## LiBC (Cmce)
r2SCAN results
volume: 8.4 Å³/atom

## LiGdHg30Se8S24 (#1)
r2SCAN+rVV10 results
volume: 26.0 Å³/atom

## SrMnSiO5 (#15)
r2SCAN results
density: 4.53 g/cm³
energy above competing phases: 36 meV/atom
cohesive energy: 5.73 eV/atom

## ZrIr2Pt (#123)
r2SCAN results
formation energy: -0.90 eV/atom

## CrSi11O25 (#1)
r2SCAN results
density: 2.12 g/cm³
energy above competing phases: 25 meV/atom
cohesive energy: 6.25 eV/atom

## PdPtInPb (#63)
r2SCAN results
formation energy: -0.40 eV/atom

## Cu3Sc2GaO6 (P63/mcm)
r2SCAN results
volume: 12.1 Å³/atom

## Ta3W2Ni4 (#139)
r2SCAN results
volume: 14.2 Å³/atom

## LiCuMgSnS4 (#82), (121) face
r2SCAN results
surface energy: 0.63 J/m2

## TlScO3 (#161)
r2SCAN results
volume: 12.9 Å³/atom

## pyrite-type SiN2, (100) face
r2SCAN results
surface energy: 2.50 J/m2

## ScSF (#131)
r2SCAN results
volume: 18.0 Å³/atom

## In3SbSe3 (P3m1)
r2SCAN+rVV10 results
shear modulus: 14 GPa
Young's modulus: 37 GPa

## Ba4ZnO (#63), (100) face
r2SCAN results
adsorption energy of whole NH3 in r2SCAN: -0.70 eV

## AgBiS2 (#186)
r2SCAN results
magnetic moment: 0.00 μB/atom

## Ca8Ta16O31 (#6)
the study of doping limits (r2SCAN, against HSE06's band edges) results
p-type doping limit above the valence-band top: -1.14 eV
n-type doping limit below the conduction-band bottom: 1.51 eV

## Ca7La4Ge6 (C2/m)
r2SCAN results
volume: 29.4 Å³/atom

## HfMo6S14Cl12 (C2/m)
r2SCAN+D4 results
energy above competing phases: -5 meV/atom

## Nb9Sn4C6 (#166)
r2SCAN results
density: 8.20 g/cm³
energy above competing phases: 56 meV/atom
cohesive energy: 6.62 eV/atom
states at Fermi level: 0.47 per eV per atom

## Ta7B4C6 (#12), without spin polarization
r2SCAN results
formation energy: -0.58 eV/atom

## Mg19Zn21Al4Si40P84 (#5)
LAK results
volume: 20.3 Å³/atom

## CaCu3 (#166)
r2SCAN results
volume: 15.8 Å³/atom

## LaLuSe3 (Cmcm)
DD-r2SCANH with spin-orbit coupling results
computed band gap: 1.36 eV

## La3AlBr3 (#214)
r2SCAN+rVV10 results
magnetic moment: 0.00 μB/atom

## CsGaC9Te2 (#14)
r2SCAN+rVV10 results
formation energy: -0.23 eV/atom

## La2Mo2O9 (P1)
HSE06 results
formation energy: -2.69 eV/atom

## Ta5Nb4Cd3P6S6 (#189)
r2SCAN results
magnetic moment: 0.00 μB/atom

## Ru2TiAl (#139)
r2SCAN results
volume: 13.8 Å³/atom

## CdAlSbSe (R3m), neutral Se vacancy, Se-rich
r2SCAN+rVV10 results
formation energy: 3.37 eV

## Mg2Cu3Ga (#166)
r2SCAN results
bulk modulus: 100 GPa

## ZnRuF7 (#74)
r2SCAN results
formation energy: -2.17 eV/atom

## Na2Ba9Sn3O4 (#65), (021) face
r2SCAN results
remark: on (021), N next to Ba, H to O
energy of NH3's fragments side by side in r2SCAN: -0.72 eV